First-principles data

| formula | space group | method | result |
|---|---|---|---|
| ordered Sn0.25Si0.75S2 | P-4 | DFT-PBEsol | isotropic shear modulus μ (Hill approximation) 15.62 GPa; Young's modulus E in the Hill approximation 38.22 GPa; highest zone-center phonon frequency of the computed cell 564.6 cm^-1; ΔE_mix vs. I-42d SiS2 and I-42d SnS2 -3.511 meV/atom; νH 0.224; longitudinal wave speed cL in a polycrystal 3.992 km/s |
| K2InBiI6 | R3 | PET-OMat-S (machine-learned potential) | isotropic shear modulus μ (Hill approximation) 4.17 GPa; Young's modulus E in the Hill approximation 11.09 GPa; elastic stiffness c11 17.51 GPa; elastic stiffness c12 9.20 GPa; elastic stiffness c13 8.69 GPa; elastic stiffness c33 12.20 GPa |
| CdHg3SSe2Te | Cm | DFT-PBEsol | isotropic shear modulus μ (Hill approximation) 14.66 GPa; Young's modulus E in the Hill approximation 40.11 GPa; highest zone-center phonon frequency of the computed cell 256.4 cm^-1; ΔE_mix vs. I-42m Cd4SSe2Te and I-42m Hg4SSe2Te 2.875 meV/atom; νH 0.368; longitudinal wave speed cL in a polycrystal 3.086 km/s |
| MnCoNiMg | F-43m | PET-OMat-S (machine-learned potential) | isotropic shear modulus μ (Hill approximation) 68.80 GPa; Young's modulus E in the Hill approximation 173.8 GPa; elastic stiffness c11 178.1 GPa; elastic stiffness c12 94.74 GPa; elastic stiffness c44 96.27 GPa; νH 0.264 |
| TiNiPt3 | Cm | EAM (force field) | isotropic shear modulus μ (Hill approximation) 62.04 GPa; Young's modulus E in the Hill approximation 171.2 GPa; highest zone-center phonon frequency of the computed cell 261.8 cm^-1; ΔE_mix vs. I4/m TiNi4 and I4/m TiPt4 -82.17 meV/atom; νH 0.379; longitudinal wave speed cL in a polycrystal 4.480 km/s |
| Na3TaSeS3 | Cm | DFT-HSE06 | isotropic shear modulus μ (Hill approximation) 6.61 GPa; Young's modulus E in the Hill approximation 18.07 GPa; highest zone-center phonon frequency of the computed cell 433.0 cm^-1; ΔE_mix vs. I-42m Na3TaS4 and I-42m Na3TaSe4 0.234 meV/atom; νH 0.368; longitudinal wave speed cL in a polycrystal 3.243 km/s |
| LiCaZrAu | F-43m | PET-MAD-S 1.6 (machine-learned potential) | isotropic shear modulus μ (Hill approximation) 25.96 GPa; Young's modulus E in the Hill approximation 68.69 GPa; elastic stiffness c11 100.6 GPa; elastic stiffness c12 46.86 GPa; elastic stiffness c44 25.36 GPa; νH 0.323 |
| HfPb2GeO8 | Imm2 | DFT-PBEsol | isotropic shear modulus μ (Hill approximation) 62.22 GPa; Young's modulus E in the Hill approximation 166.6 GPa; νH 0.339; longitudinal wave speed cL in a polycrystal 5.383 km/s; polycrystalline shear wave velocity 2.657 km/s |